* clean (110) facet of W, inhibitor layer of 1-hexyne (bound by BuCCH → C6H9* + ½ H2), in-plane cell area 1.48 nm²: optB88-vdW//r2SCAN+rVV10 (remark: r2SCAN+rVV10 missed its lab check on layers' densities and losses; the full layer's count is a toss-up) coverage-dependent reaction energy per added molecule (4.7 to 5.4 molecules per nm²) -2.49 eV, coverage-dependent reaction energy per added molecule (5.4 to 6.1 molecules per nm²) -1.95 eV
* amorphous HfO2 with 6.7 OH per 100 Å² of surface, inhibitor layer of 3-hexyne (bound by hexyne + H* → C6H11*), in-plane cell area 1.19 nm²: optB88-vdW//r2SCAN+rVV10 (remark: r2SCAN+rVV10 missed its lab check on layers' densities and losses; one patch of a glass that a learned potential made; this layer may not form) coverage-dependent reaction energy per added molecule (0 to 0.8 molecules per nm²) -1.89 eV, coverage-dependent reaction energy per added molecule (0.8 to 1.7 molecules per nm²) -1.85 eV, coverage-dependent reaction energy per added molecule (1.7 to 2.5 molecules per nm²) -1.81 eV, coverage-dependent reaction energy per added molecule (2.5 to 3.3 molecules per nm²) -1.27 eV